First-principles data

Compound	Symmetry	System	Functional	Result
trigonal VTi2Si2C5	P3m1	+1.5% biaxial strain in the (11-20) plane	r2SCAN	electronic density of states near the Fermi level (within about 0.2 eV) 0.361 states/eV per atom; spin polarisation of the electronic states near the Fermi level 58.03 %; largest local magnetic moment (spin contribution) 0.541 Bohr magnetons
tetragonal dinickel phosphide	P4_2/mnm	-	OFR2	electronic density of states near the Fermi level (within about 0.2 eV) 0.779 states/eV per atom
orthorhombic TiNi3	Pmmn	-	r2SCAN+rVV10	electronic density of states near the Fermi level (within about 0.2 eV) 0.461 states/eV per atom
rhombohedral Fe7Co	R-3m	-	AM05	electronic density of states near the Fermi level (within about 0.2 eV) 0.849 states/eV per atom; spin polarisation of the electronic states near the Fermi level 32.78 %; largest local magnetic moment (spin contribution) 2.418 Bohr magnetons